Simulation summary

HfMoPb2S4 in P-6m2 by rev-vdW-DF2 -> formation energy -0.93 eV per atom
CsRbSnBr3I3 in C2 by PET-OMAD-S (machine-learned potential) -> formation energy -1.20 eV per atom
In4Se3S in P3m1 by PBE+D3 -> formation energy -0.56 eV per atom
GdAlO3 in P3m1 by LDA -> formation energy -3.32 eV per atom [experimental value: GdAlO3 (perovskite, Pnma): formation enthalpy -1785 kJ/mol (298 K)]
Ge2VSbTe5 in P3m1 by r2SCAN+rVV10 (remark: doubtful: it includes the strain energy of another functional's geometry) -> formation energy -0.16 eV per atom
CdAl2Se2Te2 in C2 by GGA-PBEsol -> formation energy -0.58 eV per atom
cubic Sc2O3 in Ia-3 by GGA-PBEsol -> formation energy -3.67 eV per atom [experimental value: formation enthalpy -1908.3 kJ/mol, or -3.9556 eV/atom (cubic, 298 K)]
B5N3As2 in Imm2 by LAK (remark: doubtful: it includes the strain energy of another functional's geometry) -> formation energy -0.18 eV per atom
WMoP3Bi in Cm by BLYP -> formation energy 0.06 eV per atom
Nb2Si3C3Sn2 in R3m by PET-OMat-S (machine-learned potential) -> formation energy 0.35 eV per atom
InGa5N3Sb3 in Cm by GGA-PBEsol -> formation energy -0.06 eV per atom
MoFeB8 in C2/m by GGA-PBE -> formation energy -0.13 eV per atom
Co4B3 in C2/c by PET-OMat-S (machine-learned potential) -> formation energy -0.27 eV per atom
GaAl6BP8 in P-42m by PET-OMAD-S (machine-learned potential) -> formation energy -0.46 eV per atom
wurtzite LiF in P63mc by GGA-PBEsol -> formation energy -2.93 eV per atom [experimental value: LiF (Fm-3m): formation enthalpy -144.7 kcal/mol, or -3.137 eV/atom (298 K)]
In4AsSb3 in Amm2 by r²SCAN -> formation energy -0.26 eV per atom
Ti3Pb in P63/mmc by optB88-vdW -> formation energy -0.05 eV per atom
BiAlO3 in P6_3/mmc by r²SCAN -> formation energy -2.11 eV per atom
CsCl-type CsI in Pm-3m by PW91 -> formation energy -1.68 eV per atom [experimental value: formation enthalpy -337 kJ/mol (298 K)]
ZnPb3 in I4/mmm by MACE-MPA-0 (machine-learned potential) -> formation energy 0.12 eV per atom
Cu2NCl in C2 by PET-OMat-S (machine-learned potential) -> formation energy 0.25 eV per atom
CrSi in Pm-3m by GGA-PBE -> formation energy -0.04 eV per atom [experimental value: CrSi (P213): formation enthalpy -53.3 kJ/mol (298 K, Knudsen effusion mass spectrometry)]
SnCSi2O8 in C2 by r²SCAN -> formation energy -2.06 eV per atom
TaNbWC3 in P-62m by PET-OMat-S (machine-learned potential) -> formation energy -0.05 eV per atom